Simulation summary

Within DD-RSH-CAM, interstitial magnesium (Mg_i) in anosovite-type Ta3N5 is found to have a distance from the Mg atom to its nearest neighbour, N (charge +2) of 2.24 Å.
Within r2SCAN-D4//ωB97X-D3(BJ), the gas-phase protolysis Pt(CH3)3Cp + CH3OH → Pt(CH3O)(CH3)2Cp + CH4 (remark: the same calculation in ωB97M-V missed its lab check on transition metals' reaction enthalpies) is found to have a reaction enthalpy at 298 K of 10.4 kJ/mol.
Within r2SCAN (VASP), Ga-site Be at the (111) ISF in GaP (F-43m, cubic) (charge state -1, relative to its bulk site on the lower-energy side of the polar fault) (remark: not checked against measurements; uncertain by about 0.005 eV from the potential step across the fault) is found to have a site energy (0.4 Å from the fault's middle towards the cation face, in hexagonal stacking) of 0.043 eV, a site energy (2.8 Å from the fault's middle towards the anion face, in hexagonal stacking) of 0.032 eV, a site energy (3.6 Å from the fault's middle towards the cation face, in cubic stacking) of 0.014 eV, a site energy (5.9 Å from the fault's middle towards the anion face, in cubic stacking) of 0.005 eV and a site energy (9.9 Å from the fault's middle towards the cation face, in cubic stacking) of -0.001 eV.
Within RPBE//rev-vdW-DF2, Ru(PF3)* → Ru* + PF3* on the Al-terminated (100) surface of RuAl (remark: this method puts whole depositions too far uphill; an adsorbate has partly split) is found to have a reaction energy (each species adsorbed separately) of 0.26 eV.
a periodic stack of TiO2 and ZrO2 (001) layers sharing one rutile lattice (2 and 1 cation planes in turn, stress-free, space group Cmcm, the ideal rutile cell's axes a ≤ b) was studied in DFT-LDA (remark: the same calculation in r2SCAN+rVV10 missed its lab check; the rutile cell can't hold a distortion that may lower it; undoped rutile TiO2 comes out much too soft), where its soft-mode frequency along a equals 52 cm-1, its soft-mode frequency along b equals 52 cm-1, its soft-mode frequency along c equals 199 cm-1, its soft-mode share of the ionic permittivity along a equals 0.30, its soft-mode share of the ionic permittivity along b equals 0.30 and its soft-mode share of the ionic permittivity along c equals 0.96.
Within ωB97M-V/SMD//B3LYP-D4, the first transition state in the aqueous cleavage of the Al-O bond of Al(OH)2(H2O)-OSi(OH)3 (a cluster model of a silicate of Al) by HBr (3 further explicit waters, etchant at 1 mol/L, its parts already together, a path on which the metal first binds the new group; at this point: Al-Br forms and 3 H transfers) is found to have a Al-O Wiberg bond order (bond to the leaving group) of 0.39, an intrinsic atomic orbital charge on the central Al of 1.39 e, an intrinsic atomic orbital charge on the leaving O of -0.95 e and a Al-Br Wiberg bond order (forming bond) of 0.49.
Within PBEsol + defect scattering theory, boron on a lattice site (BNb) in Nb (Im-3m, cubic) is found to have a residual resistivity in the dilute limit of 5.48 μΩ cm per at.%.
Within optB88-vdW//rev-vdW-DF2, adsorbed layer of Cl atoms on Mo(321) (slab cell with a surface area of 1.11 nm²) is found to have a mean formation energy per adsorbate (12.6 per nm², against Cl2(g)) of -2.33 eV and a mean formation energy per adsorbate (13.5 per nm², against Cl2(g)) of -2.19 eV.